HSE06 hybrid DFT predicts that Ag2 Se3 Si1 (#9) has a calculated direct band gap of 2.19 eV and a calculated band gap including spin-orbit coupling of 1.98 eV.
r2SCAN meta-GGA predicts that the Ba-Au-Al compound Ba2AuAl7 (#115) has a crystallographic density D_x of 4.71 g/cm^3.
r2SCAN + SOC predicts that Cd1 N3 O6 Rb1 (#146) has a spin-splitting energy ΔE (VB) of 0.00 meV, a linear-in-k valence-band spin-splitting parameter of 0.08 eV Å and a magnitude of the conduction-band spin splitting of 1 meV.
r2SCAN meta-GGA gives the Hf-Nb-Ni compound HfNbNi6 (#187) an absorption cross section per particle volume (C_abs/V) for a small sphere immersed in water, 400 to 700 nm of 9.4 μm²/μm³ and an absorption cross section per particle volume (C_abs/V) for a small sphere immersed in water, 700 to 1350 nm of 2.4 μm²/μm³.
r2SCAN meta-GGA predicts that the Mg-Pd-Bi compound MgPd9Bi2 (#123) has a ⟨V_Bader⟩(Mg) of 5.5 Å3, a ⟨V_Bader⟩(Pd) of 17.3 Å3 and a ⟨V_Bader⟩(Bi) of 18.4 Å3.
r2SCAN meta-GGA predicts that Ca9Mn2N8 (Cm) has a shear modulus G of 37.6 GPa, a tensile modulus of 93.9 GPa, a transverse contraction ratio of 0.25, a crystallographic density D_x of 3.01 g/cm^3, a bulk modulus (K) of 54.2 GPa and a universal anisotropy of 1.4.
r2SCAN meta-GGA predicts that Cu3 La3 O20 Sr6 Ti3 (#8) has a magnetization M of 0.00 Bohr magnetons per atom.
r2SCAN+rVV10 gives AgAt (F-43m) a shortest Ag–At distance of 2.90 angstrom.